Compound; Theory; Shortest interfacial C–Pt bond, adsorbate C to surface Pt [Å]; Longest carbon-carbon bond length in the adsorbate [Å]; C–H bond length in the adsorbate [Å]; C–O bond length in the adsorbate [Å]
CCHCO on Pt(111); rev-vdW-DF2; 1.97; 1.51; 1.10; 1.20